When the neutral Si vacancy (V(Si)) (9-fold site) in La2PtSi2 (C2/m, No. 12) (30-atom supercell, referenced to the pure elements) is calculated with PET-OMat-S (machine-learned potential), the defect formation energy is 2.0 eV.
We ran rMS-RPBEl on the neutral Ga vacancy (V(Ga)) (site 3 of 7) in Ga7P4AsSb2 (Cm, No. 8) (28-atom supercell, referenced to the pure elements) (remark: doubtful: it includes the strain energy of another functional's geometry) and found that its defect formation energy is 2.8 eV.
When a neutral C interstitial in Sc3O (P63/mcm) (24-atom cell, Sc-rich) is calculated with r²SCAN, the defect formation energy is -1.6 eV.
We ran vdW-DF3-opt1 on the neutral Au vacancy (V(Au)) (site 7 of 7) in SrPtAu11 (P-1, No. 2) (26-atom supercell, referenced to the pure elements) (remark: doubtful: it includes the strain energy of another functional's geometry) and found that its defect formation energy is 0.6 eV.
We ran r2SCAN+D3(BJ) on neutral interstitial Ti (Ti(i)) in TiPt4S4Se6 (P3m1, No. 156) (45-atom supercell, referenced to the pure elements) and found that its defect formation energy is -1.7 eV.
When a neutral Si-on-Ge antisite (Si(Ge)) in Pt5NiGeSi2 (C2, No. 5) (36-atom supercell, referenced to the pure elements) is calculated with r²SCAN, the defect formation energy is -0.9 eV.
When a neutral Si-on-Ti antisite in Fe4TiSi3 (P4/mmm) (32-atom cell, from the pure elements) is calculated with r²SCAN, the defect formation energy is 1.2 eV.
When a neutral Au interstitial in La2Au6Al (P-3m1) (27-atom cell, from the pure elements) is calculated with SevenNet-0 (machine-learned potential), the defect formation energy is 0.4 eV.
We ran r2SCAN+SOC on a neutral Zr-on-Nb antisite (Zr(Nb)) in ZrNb2P (Cmcm, No. 63) (24-atom supercell, referenced to the pure elements) (remark: doubtful: it includes the strain energy of another functional's geometry) and found that its defect formation energy is 0.2 eV.
We ran PET-MAD-S 1.6 (machine-learned potential) on the neutral Pt vacancy (V(Pt)) (site 3 of 4) in Pt9ZnSn2 (P4/mmm, No. 123) (24-atom supercell, referenced to the pure elements) and found that its defect formation energy is 0.9 eV.
We ran PBEsol on a neutral Co-on-Zr antisite (Co(Zr)) in ZrCo3Si2 (P6/mmm, No. 191) (36-atom supercell, referenced to the pure elements) and found that its defect formation energy is 3.7 eV.
We ran HSE06 on a neutral Mg-on-Y antisite in Mg3Y3Pt2Cu (P31m) (27-atom cell, from the pure elements) (remark: doubtful: it includes the strain energy of another functional's geometry) and found that its defect formation energy is 0.9 eV.
When a neutral In-on-La antisite (In(La)) in La3Rh2CuIn3 (P31m, No. 157) (27-atom supercell, referenced to the pure elements) is calculated with N12 (remark: doubtful: it includes the strain energy of another functional's geometry), the defect formation energy is 1.7 eV.
We ran PBEsol on a neutral H interstitial defect (H(i)) in Cs2Au2SnS4 (Fddd, No. 70) (36-atom supercell, referenced to the pure elements) (remark: doubtful: it relaxed to a cell whose proportions differ from the given one's by over 8%) and found that its defect formation energy is 0.9 eV.
When neutral interstitial Ge (Ge(i)) in Fr2GeP2 (Ibam, No. 72) (30-atom supercell, referenced to the pure elements) is calculated with HSE06, the defect formation energy is 2.1 eV.
When a neutral B vacancy in CaPt3PdB (P6/mmm) (36-atom cell, from the pure elements) is calculated with HSE06 (remark: doubtful: it includes the strain energy of another functional's geometry), the defect formation energy is 1.4 eV.